First-principles data

VSc3O6 (R3, No. 146) by GGA-PBEsol → net moment 0.20 μB/atom
CuLuOTe (P4/nmm, No. 129) by r²SCAN+D3(BJ)-ATM → volume 17.7 Å³/atom
ordered Ga0.5Al0.5N (P-4m2, No. 115) by GGA-PBEsol → calculated band gap 2.71 eV
Al2Ga2As3P (Cmm2, No. 35) by PET-OMAD-S (machine-learned potential) (remark: without LO-TO splitting) → top optical phonon 396 cm-1
ZrAgKF6 (P312, No. 149) by DFT-LDA (remark: doubtful: it includes the strain energy of another functional's geometry) → energy of formation -3.08 eV/atom
V2SiO5 (I41/amd, No. 141) by r²SCAN → energy of formation -2.77 eV/atom
SnRh2Cr (I4/mmm, No. 139), [110] axis strained uniaxially by +2% by TM → net moment 0.00 μB/atom
CuCN (P6mm) by RPA@r²SCAN → energy of formation 0.34 eV/atom; vs measured: CuCN (phase not stated): formation enthalpy 95.1 kJ/mol (298.15 K)
GaTi4C2As (P-6m2, No. 187) by GGA-PBEsol (remark: without LO-TO splitting) → top optical phonon 641 cm-1
CoRhO4 (P2/m) by rVV10 (remark: doubtful) → volume 11.0 Å³/atom
AlCo2Ti (Fm-3m, No. 225), constrained to the TiAg2Al lattice by DFT-LDA → density of states within about 0.2 eV of the Fermi level 0.550 states/eV per atom, mean Fermi velocity 2.860 10⁵ m/s, spin polarisation near the Fermi level 67.31 %, largest spin moment on one atom 0.686 μB
Ga3Y4Mg (P4/mmm, No. 123) by PET-OMat-S (machine-learned potential) → lowest optical phonon at the zone centre (negative if imaginary) 62.45 cm⁻¹
TaKAs2 (I-42d, No. 122), biaxially strained by +1.6% in the (001) plane by PET-OMat-S (machine-learned potential) → lowest optical phonon at the zone centre (negative if imaginary) 24.40 cm⁻¹
CrB-type YGe (Cmcm, No. 63) by DFT-LDA → density of states within about 0.2 eV of the Fermi level 0.521 states/eV per atom, mean Fermi velocity 4.429 10⁵ m/s
CuV2Ti (F-43m, No. 216) by r²SCAN → calculated band gap 0.00 eV
CaB2HfO6 (R-3c, No. 167) by r²SCAN → density 4.922 g/cm³, mean distance to the nearest neighbour 1.549 Å, lattice constant a 4.902 Å, lattice constant c 32.71 Å, mean distance from the Ca site to its 6 nearest neighbours 2.408 Å
tau-AlMn, biaxially strained by -1.6% in the (110) plane by GGA-PBEsol → net moment 1.12 μB/atom
RhNbSi (F-43m, No. 216) by SevenNet-l3i5+D3(BJ) (machine-learned potential) → longitudinal speed of sound in a polycrystal 6.147 km/s, transverse speed of sound in a polycrystal 2.482 km/s, elastic Debye temperature 328.0 K
CaIr2SiGe (I4mm) by GGA-PBEsol (remark: without LO-TO splitting) → top optical phonon 413 cm-1
InAl7As5P3 (R3m) by GGA-PBEsol → lowest optical phonon at the zone centre (negative if imaginary) 32.10 cm⁻¹
SnAlNaTeSe3 (P1, No. 1) by GGA-PBEsol → mean electronic relative permittivity 6.422, long-wavelength refractive index (mean over directions) 2.534
LiLaNBr (R3m) by MGGAC → hole mass (harmonic mean over directions) 1.177 m_e
PbZnSnS3 (P3m1) by PET-OMat-S (machine-learned potential) (remark: doubtful: it relaxed to a cell whose proportions differ from the given one's by over 8%) → volume 24.6 Å³/atom
K3NaTe2 (P-4m2) by SevenNet-0 (machine-learned potential) → volume 43.5 Å³/atom